First-principles data

1. cubic BaIBr [F-43m]: RPA@r2SCAN ΔE_mix vs. Fm-3m BaI2 and Fm-3m BaBr2 29.77 meV/atom